{"compound": "initially bare TiN(100), after adsorbing 11.2 Cl per nm²", "system": "removal of one surface atom as TiCl4(g), 0.71 nm² cell", "method": "rev-vdW-DF2//r²SCAN+rVV10", "remark": "not checked against measurements; a rebuilt layer, which a real surface needn't reach; an upper bound", "removal energy (at the easiest site found, with any ligands taken from the surface) [eV]": 1.31}
{"compound": "CuAu-ordered AlGaAs2", "system": "Cr substitutional on Ga, ordered alloy", "method": "HSE06", "distance from the Cr atom to its nearest neighbour, As (charge -2) [Å]": 2.51, "displacement of the Cr atom from the lattice site (charge -2) [Å]": 0.01}
{"compound": "the reaction AlH(CH3)2Br* + TiBr3* → Al(CH3)2Br* + TiHBr3* on Al-terminated γ-TiAl(110)", "method": "RPBE//rev-vdW-DF2", "remark": "this method puts whole depositions too far uphill; a bond is so stretched that an adsorbate may be little more than its pieces; may include the slab's own magnetism", "reaction energy (each species adsorbed separately) [eV]": -0.50}
{"compound": "IrAl", "space_group": "Pm-3m", "system": "free-standing 0.43 nm thick (111) film, 5 atomic layers, both faces Al-terminated", "method": "r²SCAN", "relaxed interlayer spacing (layers 1 and 2 from the top) [Å]": 0.742, "relaxed interlayer spacing (layers 2 and 3 from the top) [Å]": 0.877, "relaxed interlayer spacing (layers 3 and 4 from the top) [Å]": 0.877}
{"compound": "clean RuAl(110)", "system": "Cl atom (bonded to Al, and to Ru of the surface) of intact adsorbed AlMe2Cl, coverage = 1.00/nm2", "method": "RPBE ΔSCF on r²SCAN+rVV10 geometries", "remark": "not checked against measurements; at best metastable, as a reacted form is lower", "core-level Cl 2p3/2 binding-energy shift (relative to Cl bonded to Al in gaseous AlMe2Cl, after adding the adsorbate-free surface's work function) [eV]": -1.93}
{"compound": "bare W(110) slab", "system": "(benzene)(1,3-cyclohexadiene)ruthenium adsorbed, supercell area of 1.13 nm²", "method": "RPBE//r²SCAN+rVV10", "remark": "not checked against measurements; crowded by its periodic images; the adsorbed molecule has a nearly broken bond", "molecular adsorption energy (negative if bound) [eV]": -1.63}
{"compound": "an adatom of S on free-standing monolayer 1T-HfS2", "method": "rev-vdW-DF2", "remark": "such values missed their lab check", "transition level above valence band (+2/0) [eV]": -0.34, "transition level below conduction band (+2/0) [eV]": 1.56, "transition level relative to the vacuum level (+2/0) [eV]": -6.86, "transition level above valence band (0/-2) [eV]": 1.42, "transition level below conduction band (0/-2) [eV]": -0.20, "transition level relative to the vacuum level (0/-2) [eV]": -5.09}
{"compound": "fcc ScH2", "system": "DFT-r2SCAN optimised crystal structure", "method": "PBEsol + Boltzmann transport with a constant mean free path", "remark": "the same calculation in r2SCAN missed its lab check", "ordinary weak-field Hall coefficient at 295 K (negative if electron-like) [×10⁻¹⁰ m³/C]": 0.281}